Calculations on Si substituting for Sb in Y6FeSb2 (P-62m) (1 in 6) with DFT-PBEsol yield a N(E) within ~0.4 eV of EF of 1.056 states/eV per atom, a spin polarization near the Fermi level of 4.08 %, a M_tot per cell of 0.664 μ_B and a largest local magnetic moment (spin contribution) of 1.180 μ_B. With HSEsol, we obtain for the (100) surface plane of tetragonal Fe2PtNi (#119) (7.3 Å film) a magnetization M of 1.94 Bohr magnetons per atom. Calculations on HfAuAl (P63/mmc) with DFT-PBEsol yield a lowest optical-branch frequency at the BZ center (negative for an imaginary mode) of -63.96 cm^-1. With hybrid DFT (HSE06), we obtain for orthorhombic InPd4BiSb2 (#44) a N(E) within ~0.4 eV of EF of 0.335 states/eV per atom and an E_mix (ref. InPd4Sb3 and InPd4Bi3, both Imm2) of 9.624 meV/atom. With MACE-MPA-0+D3(BJ) (machine-learned potential), we obtain for a Te atom occupying an As lattice site (TeAs) (next to 1 Ga and 3 In) in monoclinic In2GaAlAs4 (#6) (1 in 16) a substitution energy E_sub of 0.21 eV. Calculations on a neutral P-site vacancy (VP) (next to 1 B) in trigonal Ga2BP3 (#156) (24-atom cell, from the pure elements) with hybrid DFT (HSE06) (remark: doubtful: it includes the strain energy of another functional's geometry) yield a ΔEf of 3.30 eV. Calculations on trigonal Rb2MgFeH6 (#164) with DD-RSH-CAM yield a theoretical band gap Eg of 7.05 eV. With DFT-PBEsol, we obtain for a film with its surfaces parallel to the (100) planes of MnCo4Ni4 (about 11 Å thick (on the ordered crystal's own axes)) a N(E) within ~0.2 eV of EF of 1.282 states/eV per atom, a spin polarization near the Fermi level of -50.14 % and a largest local magnetic moment (spin contribution) of 2.992 μ_B. Calculations on the (001) surface plane of tetragonal Ni4InSn6 (#121) (9.4 Å film) with PET-OMat-S (machine-learned potential) yield a surface energy γ of 0.52 J/m². Calculations on Ag3Cu (P-6m2) with DFT-PBEsol yield an elastic constant C13 of 83.18 GPa, an elastic constant C33 of 200.0 GPa, an elastic constant C44 of 29.77 GPa, a VRH Poisson's ratio of 0.364, a polycrystalline longitudinal sound velocity of 4.128 km s⁻¹ and a S-wave velocity of the polycrystalline material of 1.910 km s⁻¹. With hybrid DFT (HSE06), we obtain for a neutral O interstitial (O_{i}) in hexagonal ScPd6Sn2 (#189) (27-atom cell) a N(E) within ~0.4 eV of EF of 0.259 states/eV per atom. Calculations on Pt substituting for In (site 1 of 2) in bixbyite In2O3 (Ia-3) (1 in 16) with hybrid DFT (HSE06) (remark: doubtful: it includes the strain energy of another functional's geometry) yield a substitution energy E_sub of 4.13 eV.